Computed values

DFT (PBE) predicts that lithium indium vanadium oxide (Li₄InVO₆) [Cm, No. 8] (+1% biaxial strain in the (001) plane) has a volume of 12.2 Å³/atom.

PBE+D3(BJ) gives tungsten rhenium selenide (WReSe₄) [P2₁/m, No. 11] (at 6 GPa) a lattice constant a of 5.813 Å, a lattice constant b of 3.227 Å, a lattice constant c of 11.94 Å, a density of 10.25 g/cm³, a mean distance to the nearest neighbour of 2.505 Å and a shortest distance from W to its first shell of neighbours of 2.502 Å.

DFT (LDA) gives Ge5STe4 [Cm] (-1.2% biaxial strain in the (001) plane) an electron effective mass of 0.27 m_e.

vdW-DF-C09 gives hafnium carbide (Hf₃C₂) [P6₃/mmc, No. 194] (remark: doubtful: it includes the strain energy of another functional's geometry) a formation energy of -0.83 eV/atom.

vdW-DF-cx gives VHfSSe₃ [P3m1, No. 156] (spins alternating (10-10) planes) a density of states within about 0.4 eV of the Fermi level of 0.508 states/eV per atom and a largest spin moment on one atom of 0.999 μB.

DFT (PBE) gives cesium copper aluminum bromide (Cs₂CuAlBr₆) [P4/mmm, No. 123] a volume of 32.0 Å³/atom.

DFT (PBE) gives the Mn-Cu-In compound MnCu₂In [Fm3̄m, No. 225] a bulk modulus of 103 GPa.

DFT (PBE) gives Ga3Al2Sb5 [R3m] (-1.5% uniaxial strain along [11-20]) an energy relative to the unstrained cell of 1.700 meV/atom and a uniaxial stress, positive in tension of -1.178 GPa.